* Pb$_{3}$STe$_{2}$ (P$\bar{3}$m1): PBEsol mean atomic volume 30.6 Å³ per atom
* Cs$_{2}$HgBr (Cmcm): HSE06 mean atomic volume 53.0 Å³ per atom